{"formula": "InGa4BP6", "sg": "Cm", "xc": "DFT-PBEsol", "formation energy [eV/atom]": -0.2}
{"formula": "AsSeCl", "sg": "P63mc", "xc": "r2SCAN+D3(BJ)", "formation energy [eV/atom]": -0.4}
{"formula": "ordered Zr0.5Ti0.5C", "sg": "R-3m", "case": "(11-20)-oriented surface, film thickness 8.0 Å", "xc": "DFT-HSE06", "calculated band gap [eV]": 0.0}
{"formula": "La3Pt2NiSn3", "sg": "P-62m", "case": "(10-10)-oriented surface, film thickness 6.6 Å", "xc": "DFT-HSE06", "remark": "doubtful: it includes the strain energy of another functional's geometry", "surface energy [J/m2]": 1.2}
{"formula": "Al6BAs7", "sg": "R3m", "case": "substitutional Zn on the Al site (site 2 of 6), 1 out of 24", "xc": "DFT (LDA)", "remark": "doubtful", "net spin moment of the cell [μB]": 0.000, "largest spin moment on one atom [μB]": 0.000}
{"formula": "ZrSn3S7Se", "sg": "Pm", "xc": "HSE06+D3", "volume [Å³/atom]": 24}
{"formula": "La3CoBi", "sg": "I4/mcm", "case": "(100)-oriented surface, film thickness 7.4 Å", "xc": "DFT-HSE06", "work function [eV]": 2.2}
{"formula": "Al8P7As", "sg": "Amm2", "case": "neutral P vacancy (site 2 of 5), 32-atom cell", "xc": "DFT-r2SCAN", "mean outward shift of the defect site's first shell of neighbours [Å]": -0.154, "largest shift of a host atom [Å]": 0.170}
{"formula": "Ti8Nb", "sg": "I4/mmm", "case": "(110)-oriented surface, film thickness 12.3 Å", "xc": "vdW-DF3-opt1", "work function [eV]": 4.3}
{"formula": "Sn5S6", "sg": "C2/m", "case": "(010) surface, 11.2 Å film", "xc": "DFT-HSE06", "calculated band gap [eV]": 1.1}
{"formula": "Sc5RhGa4", "sg": "P4/mmm", "case": "(101)-oriented surface, film thickness 12.9 Å", "xc": "DFT-r2SCAN", "remark": "doubtful", "density of states within about 0.2 eV of the Fermi level [states/eV per atom]": 0.512}
{"formula": "Cd2OTe", "sg": "I-42d", "case": "(110) surface, 8.2 Å film", "xc": "DFT-r2SCAN", "calculated band gap [eV]": 0.9}